First-principles data

| formula | case | functional | remark | minimum bond length at the O atom (O–W bond) [Å] | Bader charge on O [e] |
|---|---|---|---|---|---|
| O interstitial in an W(110)/amorphous HfO2/W(110) stack | at a depth of 3.4 Å into the electrode from interface 1, 8.8×10¹³ cm⁻² | r2SCAN | one site in one model | 1.96 | -1.34 |